1. Cd2 S3 Se3 Sn4 in P2/m, +2% isotropic strain within the (100) plane: DFT (PBE) (remark: doubtful: the gap is so narrow that the bands may be crossed or inverted) calculated smallest direct gap 0.067 eV
2. AlBP2 in P-4m2: r²SCAN0 calculated smallest direct gap 2.293 eV